Computed values

* Ti2SnC [R3m, no. 160]: HSE12s DOS near EF (about ±0.2 eV) 0.306 states/eV per atom, avg. Fermi velocity vF 6.507 10⁵ m/s
* Ti6Si2As [P-62m]: DFT-r2SCAN DOS near EF (about ±0.2 eV) 0.379 states/eV per atom
* BaSrMgP2 [Cmc21, no. 36]: DFT-PBEsol bulk modulus B 44 GPa
* Ca2SnF8 [C2/m]: HSE06+BSE Eb^exc of the direct-exciton ground state 1.656 eV, E_opt (first bright exciton) 5.583 eV, real part of the complex refractive index at 589 nm with excitonic effects 1.532